Computed values

[RPBE//r²SCAN+rVV10] fluorinated m-ZrO2(-111) with 18.0 F/nm², reaction Zr* + F* + H(Me2amd)(g) → Zr(Me2amd)* + HF(g) (Me2amd = N,N'-dimethylacetamidinate) at a top Zr atom (originally bonded to 6 F; already out on the surface, 6.4 Å from its lattice site), in a rebuilt form of the surface, 1.33 nm² cell (remark: not checked against measurements; includes a rearrangement of the surface; the surface has many rebuilt forms, and lower ones may exist; the surface is metastable, as it has a lower form): ligand uptake energy (negative = exothermic) = 1.15 eV
[HSE06 ΔSCF on r²SCAN+rVV10 geometries] bare Cu2O(111), I atom (bonded to Cu of the surface) of reacted SiH2I2 (split into H2ISi (on Cu and O) and I (on Cu)), coverage 0.81 per nm² (remark: its lab check passed, but had no case like this; another termination may be more stable; the surface is metastable, as it has a lower form; includes a rearrangement of the slab; other products may be lower): I 3d5/2 binding energy (referenced to the vacuum level of the adsorbate-free surface, calibrated to one measured line) = 624.35 eV
[PBEsol on r²SCAN geometries] interstitial Sn in amorphous Ni50Ta50, relaxed from the largest voids, mean over sites (remark: not checked against measurements; a learned potential made the glass; some hops end in hardly any well): solution energy at the saddle point of the lowest-barrier hop, relative to bulk Sn = 2.41 eV
[B3LYP-D4/C-PCM] the second transition state in the aqueous cleavage of the Si-H bond of Si(SiH3)(OH)2-H (a cluster model of silicon) by water (helped by H3PO4), 3 further explicit waters, etchant at 1 mol/L, associative path; at this point: Si-H breaks and H transfer: length of the Si–H bond to the leaving group = 1.677 angstrom, modulus of the imaginary frequency ωi = 740 cm⁻¹